DFT results

InGa5N6 (indium gallium nitride) (Cm), under uniaxial strain of +3% in the [001] direction, other dimensions fixed / GFN1-xTB (tight binding) / energy relative to the unstrained cell 6.740 meV/atom / uniaxial stress, positive in tension 5.160 GPa
Au2BiScO4 (gold bismuth scandium oxide) (P-3m1), (0001) plane strained biaxially by +1.5% / AM05 / energy relative to the unstrained cell 2.824 meV/atom / mean in-plane stress, positive in tension 1.782 GPa
Sr2ZrRuO6 (strontium zirconium ruthenium oxide) (I4/m), +2.4% uniaxial strain parallel to [001] / MACE-MPA-0 (machine-learned potential) / energy relative to the unstrained cell 5.217 meV/atom / uniaxial stress, positive in tension 5.081 GPa
Ta2O5 (tantalum oxide) (Pbam), applied [010]–[100] shear of +1.12% / PET-OMat-S (machine-learned potential) / energy relative to the unstrained cell 0.167 meV/atom / shear stress 0.244 GPa
YSeH (P-6m2), (0001) plane strained biaxially by +1% / PET-OMat-S (machine-learned potential) / energy relative to the unstrained cell 2.214 meV/atom / mean in-plane stress, positive in tension 2.087 GPa
LaBiO3 (R3c), +2% uniaxial strain along [0001] / PBEsol / energy relative to the unstrained cell 0.738 meV/atom / uniaxial stress, positive in tension 0.895 GPa
Bi2Sb2Te3Se3, sheet, -1.6% biaxial strain in its plane / PET-OMat-S (machine-learned potential) / energy relative to the unstrained cell 3.211 meV/atom / mean in-plane stress, positive in tension -1.039 N/m
ordered W0.75Mo0.25Se2 (Pmm2), +3.6% uniaxial strain parallel to [010] / PET-OMat-S+D3(BJ) (machine-learned potential) / energy relative to the unstrained cell 3.790 meV/atom / uniaxial stress, positive in tension 1.555 GPa